With mBEEF, we obtain for Pt$_\text{In}^{×}$ in Bi1 In2 Pt9 (P4/mmm, tetragonal) (24-site supercell, all Δμ = 0 relative to the elemental phases) (remark: doubtful: it includes the strain energy of another functional's geometry) a defect formation energy of 2.50 eV. With DFT-LDA, we obtain for a neutral O interstitial in In3Ga5Se4S4 (P1) (32-atom cell, from the pure elements) (remark: doubtful: it includes the strain energy of another functional's geometry) a defect formation energy of -2.05 eV. Calculations on a neutral Hf vacancy (next to 3 C and 3 N) in Hf6C3N2O (P-1) (36-atom cell, from the pure elements) with DFT (PBEsol) yield a defect formation energy of 4.95 eV. With r2SCAN meta-GGA, we obtain for V$_\text{P}^{×}$ in Ni2 P2 U1 (I4/mmm, tetragonal) (25-site supercell, all Δμ = 0 relative to the elemental phases) (remark: doubtful: it includes the strain energy of another functional's geometry) a defect formation energy of 1.75 eV.